Calculated properties

We ran HSE06//r2SCAN+rVV10 on the removal of one surface atom as SiF3(g) on 4H-SiC(000-1), with one H on each top C atom, after adsorbing 3.1 HF per nm² (0.98 nm² cell) (remark: not checked against measurements; a rebuilt layer, which a real surface needn't reach; an upper bound; on the hexagonally stacked one of this polytype's two terraces) and found that its removal energy (at the easiest site found, with any ligands taken from the surface) is 3.88 eV.

When the removal of one surface atom as CCl4(g) on initially bare diamond(100), with symmetric dimers (2×1), after adsorbing 15.8 Cl per nm² (1.01 nm² cell) is calculated with HSE06//r2SCAN+rVV10 (remark: not checked against measurements; a rebuilt layer, which a real surface needn't reach; an upper bound; r2SCAN+rVV10's magnetism here may be an artefact), the removal energy (at the easiest site found, with any ligands taken from the surface) is 4.03 eV.

We ran rev-vdW-DF2//r2SCAN+rVV10 on the removal of one surface atom as TiF4(g) on initially bare tetragonal SrTiO3(001), TiO2-ended, after replacing 2.5 O per nm² by 2 F each (1.21 nm² cell) (remark: not checked against measurements; an upper bound) and found that its removal energy (at the easiest site found, with any ligands taken from the surface) is 5.06 eV.

We ran RPBE//r2SCAN+rVV10 on the removal of one surface atom as LaF3(g) on rearranged form of fluorinated hexagonal La2O3(0001), with F, after adsorbing 6.7 HF per nm² (1.20 nm² cell) (remark: not checked against measurements; a rebuilt layer, which a real surface needn't reach; an upper bound) and found that its removal energy (at the easiest site found, with any ligands taken from the surface) is 2.86 eV.

We ran r2SCAN+rVV10 on the removal of one surface atom as H2O(g) on HBr-adsorbed bixbyite In2O3(111) (5.1 HBr/nm², initially bare) (A = 1.78 nm² per surface cell) (remark: not checked against measurements; a rebuilt layer, which a real surface needn't reach; an upper bound) and found that its removal energy (at the easiest site found, with any ligands taken from the surface) is 1.47 eV.

We ran HSE06//r2SCAN+rVV10 on the removal of one surface atom as GaF3(g) on GaN(10-10) with a 1:1 F:Ga and 1:1 H:N top-layer termination, after HF adsorption of 1.0 nm⁻² (A = 0.99 nm² per surface cell) (remark: not checked against measurements; an upper bound) and found that its removal energy (at the easiest site found, with any ligands taken from the surface) is 3.72 eV.

When the removal of one surface atom as VCl(g) on initially bare VN(100), after replacing 6.0 N per nm² by 3 Cl each (0.67 nm² cell) is calculated with RPBE//r2SCAN+rVV10 (remark: not checked against measurements; a rebuilt layer, which a real surface needn't reach; an upper bound; its electronic state is in doubt), the removal energy (at the easiest site found, with any ligands taken from the surface) is 3.90 eV.

We ran r2SCAN+rVV10 on the removal of one surface atom as SiCl(g) on Cl/Si0.5Ge0.5(100)-p(2×2) (buckled dimers) at 3.3 Cl nm⁻², from the clean surface (A = 1.23 nm² per surface cell) (remark: not checked against measurements; an upper bound; one random arrangement of the alloy) and found that its removal energy (at the easiest site found, with any ligands taken from the surface) is 4.84 eV.

We ran RPBE//r2SCAN+rVV10 on the removal of one surface atom as ZrF4(g) on F-covered ZrN(100) at a coverage of 19.1 F atoms/nm², starting from the clean surface (A = 0.84 nm² per surface cell) (remark: not checked against measurements; a rebuilt layer, which a real surface needn't reach; an upper bound; the slab may be too thin) and found that its removal energy (at the easiest site found, with any ligands taken from the surface) is -0.04 eV.

When the removal of one surface atom as SiO(g) on initially bare NiSi(010), in the setting Pnma, whose b is the shortest axis, after adsorbing 14.2 O per nm² (1.13 nm² cell) is calculated with RPBE//r2SCAN+rVV10 (remark: not checked against measurements; a rebuilt layer, which a real surface needn't reach; an upper bound; the starting surface has a lower form), the removal energy (at the easiest site found, with any ligands taken from the surface) is 3.82 eV.

When the removal of one surface atom as SiCl2(g) on initially bare Si(111), with adatoms and rest atoms (2×2), after adsorbing 7.8 Cl per nm² (1.53 nm² cell) is calculated with RPBE//r2SCAN+rVV10 (remark: not checked against measurements; a rebuilt layer, which a real surface needn't reach; an upper bound), the removal energy (at the easiest site found, with any ligands taken from the surface) is 2.44 eV.

When the removal of one surface atom as AlF3(g) on structurally rearranged fluorine-bearing amorphous Al2O3 with 5.4 oxygen atoms per square nanometer each replaced by 2 F (A = 1.11 nm² per surface cell) is calculated with rev-vdW-DF2//r2SCAN+rVV10 (remark: not checked against measurements; a rebuilt layer, which a real surface needn't reach; an upper bound; one patch of a glass that a learned potential made), the removal energy (at the easiest site found, with any ligands taken from the surface) is 3.43 eV.

We ran RPBE//r2SCAN+rVV10 on the removal of one surface atom as GeHCl2(g) on (2×1)-reconstructed Ge(100) carrying one H on every dimer atom and 4.7 adsorbed HCl/nm² (A = 1.28 nm² per surface cell) (remark: not checked against measurements; a rebuilt layer, which a real surface needn't reach; an upper bound) and found that its removal energy (at the easiest site found, with any ligands taken from the surface) is 1.87 eV.

We ran r2SCAN+rVV10 on the removal of one surface atom as PdO(g) on O/Pd(111) with 11.4 O atoms nm⁻² adsorbed on the originally clean surface (A = 0.79 nm² per surface cell) (remark: not checked against measurements; a rebuilt layer, which a real surface needn't reach; an upper bound; its electronic state is in doubt; r2SCAN+rVV10's magnetism here may be an artefact) and found that its removal energy (at the easiest site found, with any ligands taken from the surface) is 4.84 eV.

When the removal of one surface atom as RuF5(g) on F/Ru(10-10) with 6.5 F atoms nm⁻² adsorbed on the originally clean surface (A = 0.92 nm² per surface cell) is calculated with rev-vdW-DF2//r2SCAN+rVV10 (remark: not checked against measurements; an upper bound; its electronic state is in doubt; r2SCAN+rVV10's magnetism here may be an artefact), the removal energy (at the easiest site found, with any ligands taken from the surface) is 7.92 eV.

We ran r2SCAN+rVV10 on the removal of one surface atom as NH3(g) on (0001) face of β-Si3N4 (6.0 OH + 6.0 NH per nm²) after adsorption of 0.7 HCl per nm² (A = 1.50 nm² per surface cell) (remark: not checked against measurements; an upper bound; the starting surface has a lower form) and found that its removal energy (at the easiest site found, with any ligands taken from the surface) is 4.67 eV.